First-principles data

We ran r2SCAN+D3(BJ) on ruthenium(III) iodide (P-31m, No. 162) and found that its magnetization M is 0.25 Bohr magnetons per atom.